Calculated properties

We ran r2SCAN on BiGaCr2S6 (space group No. 11) and found that its volume is 20.6 Å³ per atom.
We ran r2SCAN on Zr2Cu5Zn5 (space group Pmmm) and found that its volume is 14.3 Å³ per atom.
We ran r2SCAN on Sr4Cu3Zn (space group No. 25) and found that its volume is 29.1 Å³ per atom.
We ran r2SCAN on Ca2YVO6 (space group No. 14) and found that its volume is 12.3 Å³ per atom.
We ran r2SCAN on Ca2MnRh3 (space group No. 166) and found that its volume is 17.9 Å³ per atom.
We ran r2SCAN on Cr2FePd9 (space group P4/mmm) and found that its volume is 14.6 Å³ per atom.
When Ga3Pu(BO3)4 (space group No. 5) is calculated with r2SCAN, the volume is 9.8 Å³ per atom.
When RbAtBr2 (space group R-3m) is calculated with r2SCAN+rVV10, the volume is 52.5 Å³ per atom.
We ran r2SCAN+U+rVV10 on AgMoBr6 (space group No. 148) and found that its volume is 26.7 Å³ per atom.
When Ca2MgAu3Zn4 (space group No. 115) is calculated with r2SCAN, the volume is 20.0 Å³ per atom.
We ran r2SCAN+rVV10 on Sr8PtGa2 (space group C2/m) and found that its volume is 41.9 Å³ per atom.
When Eu(OH)Br·2H2O (space group No. 129) is calculated with r2SCAN+rVV10, the volume is 10.7 Å³ per atom.